Calculated properties

Calculations on gaseous IrO2F2⁺ (singlet, cation of: difluorodioxoiridium) with ωB97X-D3(BJ) yield a centre-to-ligand Ir–O distance of 1.647 Å, a centre-to-ligand Ir–F distance of 1.824 Å, an angle subtended at Ir by two F atoms of 82 °, a F–Ir–O interatomic angle of 111 ° and an angle subtended at Ir by two O atoms of 123 °.
With r2SCAN+rVV10, we obtain for the reaction Mo(C6H6)2 → Mo(C6H6)* + C6H6 at a full inhibitor layer of acetic acid (bound by AcOH + OH* → C2H3O2* + H2O; 5.4 per nm²) on amorphous Al2O3 with 7.2 OH per nm² (1.11 nm² cell) (remark: not checked against measurements; a structure isn't fully relaxed; from a constrained structure, not a true saddle; one patch of a glass that a learned potential made; the reference layer relaxed to a lower form; the slab has a lower form; the true top may be higher) a TS energy relative to separated reactants of 3.35 eV and a ΔE‡ shift of the TS level by the inhibitor (inhibited − uninhibited, best site on each) of 2.44 eV.
Calculations on Mo substituting for Al at the (110) antiphase boundary in rhodium aluminide in #221 (fault vector 1/2[11̄1], slid laterally off the ideal configuration) with DFT (r2SCAN) yield a local magnetic moment on Mo in the bulk-like region away from the fault of 1.44 Bohr magnetons.
With ωB97M-V without VV10//ωB97X-D3(BJ), we obtain for gaseous Co(CO)2(NO)(OH2) (name: aquadicarbonyl(nitrosyl)cobalt) (remark: spin-contaminated) a molecular dipole moment of 4.07 D.
Calculations on the etch step (*O)2SiF2 + PF3(g) → (*O)SiF3 + *OPF2 (PF3 breaking the Si-O back bond) on α-quartz SiO₂(0001) surface with 9.7 geminal OH groups per nm² (simulation cell of 1.44 nm²) with r2SCAN+rVV10 yield a Si-F distance at the transition state (a bond that the reaction forms) of 1.71 Å, a O-P distance at the transition state (a bond that the reaction forms) of 2.30 Å, a scissile F–P bond length in the transition structure of 2.72 Å and a scissile Si–O bond length in the transition structure of 1.74 Å.
Calculations on S migration by the vacancy mechanism in monoclinic ZrO2 in P21/c (path: the lowest for long-range travel within one plane, on O's site, paired with a vacancy of O, charge +2) with hybrid DFT (HSE06) (remark: a rival form or path lies close; not checked against measurements) yield a pressure derivative of the migration barrier, dE_m/dP of 4.7 Å3, a dE_m/dε for in-plane biaxial strain, (001) plane (ε > 0 in tension) of -3 meV/% and a slope of the hopping barrier versus tensile strain for uniaxial loading along [100] of 28 meV/%.
With r2SCAN ΔSCF on HSE06 geometries, we obtain for a Hf atom (bonded to 6 O at 2.08 to 2.76 Å and 1 Al at 3.09 Å; 2.1 Å from the defect's centre; 0.4 Å into the amorphous HfO2 from the interface) at an O vacancy (charge -2; 0.5 Å into the amorphous Al2O3 from the interface) in a stack of non-crystalline HfO₂ layer over a non-crystalline Al₂O₃ underlayer (remark: atoms' shifts narrowly missed their lab check; one small model of the interface; the frozen core made Hf's shifts 21% too large in test molecules) a defect-induced shift in the Hf 4f binding energy of the same atom of -1.95 eV.
With optB88-vdW//rev-vdW-DF2, we obtain for the reaction CFO* → CF* + O* on Rh(211) (remark: not checked against measurements) a reaction energy with each species adsorbed separately of -0.04 eV.
With HSE06-D3(BJ)//r2SCAN+rVV10, we obtain for the etch step (*Si)GeF3 + HCl(g) → *SiH + GeClF3(g) (HCl breaking the last Ge-Si back bond) on Si(111) surface with each topmost Si atom bonded to one H atom (simulation cell of 1.15 nm²) (remark: its k-points omit Γ, so the gap may be too wide) a calculated HOMO–LUMO gap of the thin slab before the step, including surface states of 1.85 eV, a slab HOMO energy vs. vacuum before the reaction step of -6.23 eV, an energy of the lowest unoccupied state of the initial slab, referenced to vacuum of -4.38 eV, a calculated thin-slab energy gap at the reaction saddle point, taking surface states into account of 1.86 eV, a calculated Eg (thin slab with surface states, after the step, any gaseous product desorbed) of 1.85 eV and a highest occupied energy level of the slab relative to vacuum after the reaction step and removal of any gaseous product of -5.30 eV.
With LC-ωPBE-D3(BJ)/SMD//B3LYP-D4, we obtain for H₂PO₄⁻-assisted hydrolysis of the Si–N bond in Si(NHSiH₃)₃-NH₂ (a silicon nitride cluster model) in aqueous solution (plus 3 explicit H2O, etchant conc. 1 M, proceeding associatively) (remark: this method missed its lab check; in ωB97M-V/SMD it lies below a neighboring minimum, so is no barrier from that side) a relative free energy of TS2 at 25 °C (Si-N cleavage, separated reactants taken as zero) of 6.9 kJ/mol.
Calculations on the gas-phase dissociative electron attachment e⁻ + Ti(OiPr)4 → Ti(OiPr)3⁻ + OiPr with r2SCAN-D4//ωB97X-D3(BJ) (remark: not checked against measurements) yield an Eth (thermochemical, 0 K) of 4.19 eV.
With DFT (LDA), we obtain for Pca21-phase ZrO₂ doped with 3.12% Ga and 3.12% Sc (cation-site basis) and containing 1.56% compensating O vacancies (O-site basis) (no applied stress, random alloy modelled by one Zr₃₀GaScO₆₃ SQS, single-domain, axis convention: 1 the longest axis, 3 parallel to P on the fluorite-referenced branch) (remark: not checked against measurements) a piezoelectric charge constant d33 of -2.8 pm/V, a piezoelectric charge constant d31 of 0.5 pm/V, a piezoelectric charge constant d32 of -3.3 pm/V, a piezoelectric charge constant d15 of -1.4 pm/V, a piezoelectric charge constant d24 of 11.6 pm/V and an effective thin-film piezoelectric constant d33,f, clamped in plane, along c of -3.81 pm/V.
Calculations on the gas-phase reaction Sb(NEt2)3 → Sb(NEt2)2 + NEt2 with PBE0-D3(BJ) yield a Sb-N bond length to the leaving ligand in the reactant of 2.041 Å, a Wiberg-Mayer bond order to the leaving group (total) of 0.80, a relaxed force constant of the cleaved bond, before cleavage of 249 N/m, a total Bader charge of the departing ligand in the reactant complex of -0.53 e and a non-ZPE-corrected dissociation energy to fragments in their unrelaxed geometries of 264 kJ/mol.
Calculations on a V_P center in cubic indium monophosphide in #216 (charge +3, atom: P with 4 In at 2.49 to 2.61 Å, 4.2 Å from the defect) with HSE06 ΔSCF on r2SCAN geometries (remark: such values missed their lab check, which had only other elements; one k-point can split like atoms by about 0.3 eV) yield a P 2p core-level shift relative to the perfect crystal of 0.84 eV.
Calculations on CH2C(CH2)NH adsorbed on Ni-terminated δ-Ni2Si(100) (axes b < a < c) with RPBE//rev-vdW-DF2 (remark: the same calculation in rev-vdW-DF2 missed its lab check) yield an E_f [CH₄(g)/NH₃(g)/H₂(g) reference] of 4.04 eV.
With DD-PBE0, we obtain for one N atom replacing one O atom in amorphous Ga-Zn oxide (Ga:Zn atomic ratio 2:1) (3-fold O site, pre-defect distances 1.84/1.88 Å to Ga and 1.96 Å to Zn) (remark: a learned potential made the glass; not checked against measurements, and a related check on crystals missed; one site in one model) an energy change on filling the oxygen vacancy from ½N₂ (charge 0 before and -1 after, Fermi level at the conduction band edge, negative if favourable) of -1.31 eV and an energy change on filling the oxygen vacancy from ½N₂ (charge +2 before and -1 after, Fermi level at the conduction band edge, negative if favourable) of -3.60 eV.
Calculations on the gas-phase silylation IrCl3 + SiH4 → Ir(SiH3)Cl2 + HCl with ωB97X-D3(BJ) yield a transition-state entropy at 298 K and 1 bar (relative to the separated reactants, triplet path, step 2 of 2) of -135.0 J/(mol K) and a zero-point contribution to the transition-state enthalpy (relative to the separated reactants, triplet path, step 2 of 2) of -1.2 kJ/mol.
Calculations on the Sb(OH)₂⁺ + OH⁻ channel in the electron-impact ion-pair dissociation of gas-phase Sb(OH)₃ with B2GP-PLYP-D3(BJ)//ωB97X-D3(BJ) (remark: not checked against measurements) yield an Eth (thermochemical, 0 K) of 9.44 eV.
With rev-vdW-DF2, we obtain for the reaction Ni(CO)4(g) + 2 SiH3CH3(g) → NiSi2(s) + 4 CO(g) + 2 H2(g) + 2 CH4(g) (remark: this method missed its lab check, putting depositions too far uphill) a reaction energy (electronic) of 0.92 eV, a reaction Gibbs energy at 200 °C with all gaseous species at partial pressures of 1 bar of -2.08 eV, a reaction Gibbs energy at 300 °C with all gaseous species at partial pressures of 1 bar of -2.67 eV and a reaction Gibbs energy at 400 °C with all gaseous species at partial pressures of 1 bar of -3.25 eV.
Calculations on the aqueous reaction H7F2N3Si3 (SMILES F[Si]1(F)N[SiH2]N[SiH2]N1) + H2O → SiF2(OH)(NHSiH2NHSiH2NH2) (1 mol dm⁻³ in pure water, undissociated forms, no explicit solvent) with ωB97M-V/SMD//B3LYP-D4 (remark: checked against only a few measurements) yield a Gibbs free energy change for the reaction at 25 °C of -27.5 kJ/mol and an electronic energy difference ΔEel (products minus reactants) of -66.2 kJ/mol.
With hybrid DFT (HSE06), we obtain for interstitial W in zinc-blende GaSb in F-43m (remark: a lower state may be missing; a further charge may be stable; this method missed its lab check) a lowest stable charge state q of 0.00 e.
Calculations on the reaction Zr(NMe2)4 → C8H23N4Zr* + H* (by C-H scission, on the surface's metal atoms; Zr(NMe2)4 = tetrakis(dimethylamido)zirconium) at a full inhibitor layer of aniline (bound by aniline → C6H6N* + ½ H2; 4.5 per nm²) on clean TiN(100) surface (A = 1.78 nm² per cell) with optB88-vdW//r2SCAN+rVV10 (remark: not checked against measurements; a higher saddle may lie on the way; an unconfirmed saddle; its electronic state is in doubt) yield an Ea from the adsorbed state of 3.02 eV.
With r2SCAN on HSE06 geometries, we obtain for the Hᵢ–Hᵢ pair in h-boron nitride (at the measured lattice, charge -1, spin 1/2, about C2h symmetry, nucleus: N with 3 B at 1.43 to 1.49 Å, 2.25 Å from the atom with the most spin, mean of 4 alike) (remark: this charge is never the stable one; in a test radical the isotropic part was over 25% off the all-electron value) a ¹⁴N isotropic hyperfine coupling constant of 7.80 MHz and a ¹⁴N anisotropic hyperfine constant b (A∥ = a + 2b) of 2.14 MHz.
Calculations on the aqueous cleavage of the Si-O bond of Si(CH3)2-O in the ring Si(CH3)2O(SiH2O)2 (a cluster model of a low-k organosilicate) by acid hydrolysis with H3O⁺ (3 further explicit waters, etchant at 1 mol/L, direct path with no adduct) with ωB97M-V/SMD//B3LYP-D4 (remark: this method missed its lab check; probably too high, as the hydronium must stay beside the bond) yield a gas-phase electronic contribution to the activation free energy at 25 °C of 7.8 kJ/mol, a ΔΔG‡_solv (continuum model, 25 °C) of 29.8 kJ/mol, a ZPE contribution to ΔG‡ at 25 °C of 5.8 kJ/mol, a thermal enthalpy component of the free energy barrier at 25 °C of -2.7 kJ/mol and an activation entropy term −TΔS‡ at 25 °C of 59.6 kJ/mol.
Calculations on Ca3Au in Pnma (r2SCAN structure, axes c < a < b) with r2SCAN + SOC + Boltzmann transport with a constant mean free path (remark: the same calculation in r2SCAN missed its lab check; a component's sign depends on the scattering that is assumed) yield an ordinary RH at 295 K (H ∥ a, low-field limit, negative if electron-like) of 2.73 ×10⁻¹⁰ m³/C, an ordinary RH at 295 K (H ∥ b, low-field limit, negative if electron-like) of 4.49 ×10⁻¹⁰ m³/C, a weak-field ordinary Hall constant at 295 K for a c-axis field (positive if hole-like) of 1.40 ×10⁻¹⁰ m³/C and an ordinary Hall effect (OHE) coefficient averaged over orientations at 295 K (weak field, negative for electrons) of 2.87 ×10⁻¹⁰ m³/C.
With PBE0-D3(BJ)//ωB97X-D3(BJ), we obtain for the dissociative (e,2e) reaction of gas-phase CH₃Br leading to neutral CH₂Br and the H⁺ ion an Eth (thermochemical, 0 K) of 17.75 eV.
Calculations on the aqueous oxidation of the Si-H bond of Si(OSiH3)(SiH3)(OH)-H (a cluster model of silicon with oxygen) by peracetic acid (with 3 extra water molecules treated explicitly, 1 mol L⁻¹ etchant, oxidation via a multistep mechanism) with ωB97M-V/SMD//B3LYP-D4 (remark: this method missed its lab check) yield an overall free-energy barrier ΔG‡ (25 °C, largest climb from the reactants or any earlier minimum) of 96.3 kJ/mol, a log10 k (Eyring, per bond, k in s⁻¹, 25 °C, 1 M etchant) of -4.1 and a per-bond log_10(k_TST/L mol⁻¹ s⁻¹) at 25 °C in the dilute limit of -4.1.
With r2SCAN+rVV10, we obtain for the reaction OH* + PhPO3H2 → C6H6O3P* + H2O (with further changes of bonds; PhPO3H2 = phenylphosphonic acid) on a-HfO₂ (6.7 OH/nm²) (A = 1.19 nm² per cell) (remark: one patch of a glass that a learned potential made) a H–O separation at the saddle point for the bond that forms of 1.16 Å, a Hf–O separation at the saddle point for the bond that forms of 2.12 Å, a dTS(O–H) of the bond cleaved in the reaction of 1.25 Å, a dTS(Hf–O) of the bond cleaved in the reaction of 2.20 Å and a lower bound on the imaginary frequency of the transition state of 65 cm^-1.
Calculations on substitutional platinum on an tantalum site in a-Ta₄N₅ (averaged over sites) with DFT (r2SCAN) (remark: not checked against measurements; a learned potential made the glass) yield a substitutional energy with respect to bulk platinum and bulk tantalum of 2.08 eV.
With r2SCAN+rVV10 on rev-vdW-DF2 geometries, we obtain for an ordered monolayer of the thiol C6H5F9S (R-SH → RS* + H*, R = 1H,1H,2H,2H-perfluorohexyl, H* on a surface anion) on pristine Cu₂O(111) (2.15 molecules/nm², 2 per cell) (remark: this kind of calculation missed its lab check; such changes were mostly too negative; a non-stoichiometric surface may be more stable; includes a rearrangement of the surface) a work function change upon coating (vacuum level shift, no band bending) of -0.23 eV.
Calculations on the reaction [CH3S]* + Hf(NMe2)4 → NMe2* + [CH3S]Hf(NMe2)3 (Hf(NMe2)4 = tetrakis(dimethylamido)hafnium) at a full inhibitor layer of methanethiol (bound by MeSH → CH3S* + ½ H2; 6.1 per nm²), less one molecule per cell, on clean Cu(111) (surface cell area 1.48 nm², p = 10 Pa) with transition-state theory on r2SCAN+rVV10 (remark: not checked against measurements; with estimated vibrations) yield a log10 of the site-normalized net reaction rate in s⁻¹ at 150 °C, with competing channels neglected of -9.6, a log10 of the site-normalized net reaction rate in s⁻¹ at 250 °C, with competing channels neglected of -7.3 and a log10 of the site-normalized net reaction rate in s⁻¹ at 350 °C, with competing channels neglected of -5.8.
With DFT-PBEsol, we obtain for the asymmetric (0 0 1)/(7̄ 7 2) boundary in a 78.6° [110] tilt bicrystal of CsCl-type NiAl (remark: not checked against measurements) a GBE of 1.09 J/m^2.